Calculated properties

Calculations on Ag2NiSn [Pmm2, No. 25] (+4.5% biaxial strain in the (001) plane) with SevenNet-l3i5 (machine-learned potential) yield a volume of 17.7 Å³/atom.
With SevenNet-l3i5 (machine-learned potential), we obtain for PbSnSTe [Pmm2, No. 25] a volume of 31.8 Å³/atom.